DFT results

1. PaFr₂F₆ (P3̄m1): r²SCAN first-neighbor distance r(Pa–F) 2.20 Å, first-neighbor distance r(Fr–F) 3.13 Å
2. Tl2Ca2O5 (Cmc21): r²SCAN conduction-band density-of-states effective mass 0.36 m_0, electron effective density of states (Nc) at room temperature 5.4e+18 per cm³, energy distance from the lowest conduction band to the next 0.92 eV, mh 2.7 m_0, effective hole mass for density of states calculations 5.2 m_0, effective density of states in the valence band at room temperature 3e+20 per cm³